amorphous Ga-Zn oxide (Ga:Zn = 5:1), Ga atom (bonded to 4 O; 3.91 Å from the defect) at an O vacancy (charge 0; the missing O was bonded to 3 Ga; nearest metals Ga at 1.6 Å, Ga at 1.7 Å, Ga at 2.1 Å, Zn at 2.8 Å and Ga at 3.0 Å) by DFT (r2SCAN) (remark: such values missed their lab check; a learned potential made the glass) → NQCC C_Q for Ga-71 14.5 MHz, asymmetry parameter η of the electric field gradient tensor 0.55
amorphous Ga-Zn oxide (Ga:Zn = 2:1), Ga atom (bonded to 4 O; 3.56 Å from the defect) at an O vacancy holding one H (charge +1; as H on metal; the missing O was bonded to 3 Ga; nearest metals Ga at 1.6 Å, Ga at 2.2 Å, Ga at 2.7 Å, Zn at 3.2 Å and Ga at 3.5 Å) by LAK on r2SCAN geometries (remark: such values missed their lab check; a learned potential made the glass) → NQCC C_Q for Ga-71 -9.5 MHz
amorphous mixed oxide of indium, gallium and zinc in the atomic proportions 1:4:1, Ga atom (bonded to 4 O; 3.26 Å from the defect) at interstitial H (charge +1; as a hydroxyl; nearest metals Ga at 2.3 Å, Ga at 2.6 Å, In at 2.7 Å, Zn at 3.0 Å and Ga at 3.2 Å) by HSE06 on r2SCAN geometries (remark: such values missed their lab check; a learned potential made the glass) → NQCC C_Q for Ga-71 12.7 MHz
amorphous Ga2O3, Ga atom (bonded to 5 O; 2.70 Å from the defect) at interstitial H (charge +1; as a hydroxyl; nearest metals Ga at 2.4 Å, Ga at 2.4 Å, Ga at 2.5 Å, Ga at 2.5 Å and Ga at 2.6 Å) by DFT (r2SCAN) (remark: such values missed their lab check; a learned potential made the glass) → NQCC C_Q for Ga-71 -6.8 MHz, asymmetry parameter η of the electric field gradient tensor 0.89
amorphous indium gallium oxide with an atomic In:Ga ratio of 1:5, Ga atom (bonded to 5 O; 2.42 Å from the defect) at interstitial H (charge -1; as H on metal; nearest metals Ga at 1.6 Å, Ga at 2.3 Å, Ga at 2.4 Å, Ga at 2.9 Å and In at 3.2 Å) by LAK on r2SCAN geometries (remark: such values missed their lab check; a learned potential made the glass; usually not the lowest form at this charge) → NQCC C_Q for Ga-71 20.7 MHz
amorphous gallium zinc oxide with an atomic Ga:Zn ratio of 1:1, Ga atom (neighbours O at 1.84, 1.90 and 1.90 Å; H at 1.59 Å; nearest metal Ga at 2.95 Å; 1.59 Å from the defect) at an O vacancy holding one H (charge +1; as H on metal; the missing O was bonded to 1 Ga and 3 Zn; nearest metals Ga at 1.9 Å, Zn at 2.1 Å, Zn at 2.7 Å, Ga at 2.8 Å and Zn at 3.1 Å) by HSE06 on r2SCAN geometries (remark: such values missed their lab check; a learned potential made the glass) → NQCC C_Q for Ga-71 16.4 MHz, asymmetry parameter η of the electric field gradient tensor 0.57
amorphous indium gallium oxide with an atomic In:Ga ratio of 1:2, Ga atom (bonded to 4 O; 3.92 Å from the defect) at interstitial H (charge -1; as H on metal; nearest metals Ga at 1.7 Å, Ga at 1.9 Å, In at 3.3 Å, Ga at 3.4 Å and Ga at 3.4 Å) by DFT (r2SCAN) (remark: such values missed their lab check; a learned potential made the glass; usually not the lowest form at this charge) → NQCC C_Q for Ga-71 -8.0 MHz, asymmetry parameter η of the electric field gradient tensor 0.66